1. Mg2ScSn3, (100) film, about 9 Å thick ({110} on the underlying tetragonal axes): hybrid DFT (HSE06) density of electronic states g(E) within roughly 0.2 eV on either side of the Fermi level 0.455 states/eV per atom
2. (11-20)-oriented intermetallic Sc4Pt2AuAg surface in No. 166, 11.7 Å thick: DFT (r2SCAN) density of electronic states g(E) within roughly 0.2 eV on either side of the Fermi level 0.704 states/eV per atom
3. Zr8Cu in I4/mmm, (001) surface, 8.4 Å film: hybrid DFT (HSE06) density of electronic states g(E) within roughly 0.2 eV on either side of the Fermi level 0.629 states/eV per atom
4. Sr2PdGe2 (strontium palladium germanide) in No. 12, (010) surface plane, 6.6 Å thick: DFT (PBEsol) density of electronic states g(E) within roughly 0.2 eV on either side of the Fermi level 0.622 states/eV per atom
5. BaMn2C2 in I4/mmm, (101) surface, 10.2 Å film: DFT (LDA) density of electronic states g(E) within roughly 0.2 eV on either side of the Fermi level 0.809 states/eV per atom, spin polarization near the Fermi level -17.13 %, maximum atom-resolved spin moment 1.449 μB
6. (010)-oriented intermetallic Hf2Co2Zn surface in No. 71, 10.3 Å thick: DFT (PBEsol) density of electronic states g(E) within roughly 0.2 eV on either side of the Fermi level 0.822 states/eV per atom
7. (100)-oriented intermetallic Pt2ZnGa2 surface in No. 127, 13.9 Å thick: HISS density of electronic states g(E) within roughly 0.2 eV on either side of the Fermi level 0.291 states/eV per atom
8. (10-10)-oriented intermetallic UHg2 surface in No. 191, 8.8 Å thick: DFT (r2SCAN) density of electronic states g(E) within roughly 0.2 eV on either side of the Fermi level 0.824 states/eV per atom, spin polarization near the Fermi level 40.79 %, maximum atom-resolved spin moment 3.252 μB